DFT results

The (100) surface of GaB2As3 (space group Imm2) (5.4 Å film) was studied in r2SCAN meta-GGA, where its VBM depth below vacuum equals 5.5 eV. Within DFT (PBEsol), the (001) face of rock-salt PbSe (space group Fm3̄m) (film thickness 15.3 Å) is found to have a VBM depth below vacuum of 4.4 eV.